Calculated properties

r2SCAN shifted to the HSE06 gap run on PbAmF7 (P21, monoclinic) finished: 589 nm index of refraction with vibration direction approximately normal to (100) = 2.08, b-axis refractive index at 589 nm = 2.44, index of refraction at 589 nm for light polarized 9° from the c-axis = 2.48
r2SCAN+U run on GeVMoO6 (Pc, monoclinic) finished: stiffness coefficient c46 = 5.3 GPa
r2SCAN run on HfNb2Cr8Al (R3m) finished: avg. Im ε_inter for λ from 800 to 2500 nm = 50
r2SCAN run on CsKSb2O4 (C2, monoclinic) finished: energy above the convex hull = 21 meV atom⁻¹, E_coh per atom = 3.87 eV per atom, density ρ = 4.39 g/cm3, ΔHf (incl. SOC) = -1.615 eV per atom
r2SCAN run on Pt6Ge5 (P21/m, monoclinic) finished: ⟨q_Bader⟩(Pt) = -0.58 e, ⟨q_Bader⟩(Ge) = 0.69 e
r2SCAN run on Hf4GaSnC2 (P-6m2, hexagonal) finished: ρλ along the worst axis = 28.3 ×10⁻¹⁶ Ω m²
r2SCAN run on LiMnP (P4/nmm, tetragonal) finished: magnitude of the Mn quadrupole coupling constant = 20.2 MHz, highest-frequency Mn NQR line = 6.07 MHz, Vzz at the P nucleus = -1.96 ×10²¹ V/m², P-site field-gradient asymmetry parameter = 0.00
r2SCAN+rVV10 run on La4PTe3 (I4/mmm, tetragonal) finished: elastic shear modulus = 31.5 GPa, modulus of elasticity = 81.0 GPa, Poisson ratio (ν) = 0.29, density ρ = 6.23 g/cm3, bulk modulus = 63.1 GPa, universal anisotropy index A^U = 2.8